Calculations on an O atom (bonded to 1 In, 1 Ga and 1 Zn; 3.85 Å from the defect) at interstitial H (charge +1; as a hydroxyl; nearest metals In at 2.5 Å, In at 2.5 Å, Zn at 2.6 Å, In at 2.7 Å and In at 2.7 Å) in amorphous InGaZnO4 of low density (4.75 g/cm³) with r2SCAN meta-GGA (remark: not checked against measurements; a learned potential made the glass; without the cell's charged background, about 0.2 eV higher per unit of positive charge; with the core hole its sign may differ) yield an initial-state O 1s binding-energy shift (relative to its element's mean in the defect-free film) of -0.05 eV and an initial-state O 1s binding-energy shift (relative to the same atom without the defect) of 0.23 eV.